Simulation summary

According to ωB97X-D3(BJ), the reactant complex of the gas-phase ligand exchange MoO2(acac)2 + SiH2Cl2 → MoO2(acac)Cl + SiH2ClOC(CH3)(CHC(CH3)(O)) (singlet; acac: acetylacetonate) has a Mo–O distance (bond broken in the reaction) of 1.99 Å, a Mo-O MBO (bond broken on reaction) of 0.98, a Si–Cl distance (bond broken in the reaction) of 2.05 Å, a Si-Cl MBO (bond broken on reaction) of 1.11, a distance between the Mo and Cl atoms that become bonded in the reaction of 4.15 Å and a MBO(Mo–Cl) for the bond formed during the reaction of 0.00.